Computed values

According to HSE06 with independent particles, at long wavelengths, KY2CuS4 (space group Cmcm) has a zero-frequency IPA birefringence from the HSE06 band structure of 0.096 and a n(0) (HSE06, IPA) of 2.30.